Simulation summary

Compound  Space group  Case  Theory  Magnetization M [μ_B/atom]
ordered Co2Si0.75Ge0.25  Pm  biaxially strained by +1% in the (001) plane  GGA-PBE  0.29
RbMn4F13  I-4  -  PBE+U  0.89